Computed values

We ran r²SCAN with semicore states on an O atom (bonded to 1 Ga and 3 Zn at 1.89 to 2.03 Å) in a-InGaZnO4 (cooling rate 3 K/ps) (defect-free, quenched sample 4) (remark: such values missed their lab check; a learned potential made the glass) and found that its C_Q(¹⁷O) is 1.84 MHz.
We ran transition-state theory on rev-vdW-DF2//r²SCAN+rVV10 on the reaction HfCp(NMe2)3 → C11H22HfN3* + H* (by C-H scission; HfCp(NMe2)3 = (cyclopentadienyl)tris(dimethylamido)hafnium) at a full inhibitor layer of 1,3-dimethylimidazol-2-ylidene (bound by IMe → C5H7N2* + ½ H2; 3.4 per nm²) on bare W(110) surface (1.48 nm² cell, gas at 10 Pa) (remark: not checked against measurements; a product has no bond to the surface, and might desorb; an unconfirmed saddle; assumes that the H is carried off; with estimated vibrations) and found that its common logarithm of the net per-site reaction rate in s⁻¹ at 150 °C, competition from other reactions ignored is -21.1, its common logarithm of the net per-site reaction rate in s⁻¹ at 250 °C, competition from other reactions ignored is -18.4 and its common logarithm of the net per-site reaction rate in s⁻¹ at 350 °C, competition from other reactions ignored is -16.6.
When hexagonal close-packed Mg (r2SCAN structure) is calculated with LAK, the Sharvin conductance per unit area through the (0001) plane is 0.681 ×10¹⁵ S/m², the Sharvin conductance per unit area through the (10-10) plane is 0.639 ×10¹⁵ S/m², the Sharvin conductance per unit area through the (11-20) plane is 0.651 ×10¹⁵ S/m² and the Sharvin conductance per unit area through the (10-11) plane is 0.667 ×10¹⁵ S/m².
We ran HSE06 hybrid DFT on B on S's site in wurtzite CdS (space group P63mc) and found that its nearest-neighbour distance d_NN of B (neighbour: S), charge +3 is 1.84 Å, its displacement of B from the lattice site in charge state +3 is 2.74 Å, its nearest-neighbour distance d_NN of B (neighbour: S), charge +1 is 1.83 Å, its displacement of B from the lattice site in charge state +1 is 2.94 Å, its nearest-neighbour distance d_NN of B (neighbour: Cd), charge -1 is 2.26 Å and its displacement of B from the lattice site in charge state -1 is 0.06 Å.